{"formula": "SiHCl₂* on Si-terminated tetragonal MoSi₂(112) with Br* preadsorbed at 6.5 nm⁻²", "case": "1.24 nm² cell", "xc": "rev-vdW-DF2", "remark": "the surface itself rearranges; the layer rearranges into a higher form than its reference, and a lower one may exist; the layer has a lower arrangement that the search missed", "shortest Si–Mo bond length between adsorbate and surface [Å]": 2.51, "shortest adsorbate-surface Si-Si bond length [Å]": 2.55, "shortest H–Si bond length between adsorbate and surface [Å]": 1.65, "longest Cl–Si bond in the adsorbed species [Å]": 2.08, "adsorbate Si–H bond length [Å]": 1.73}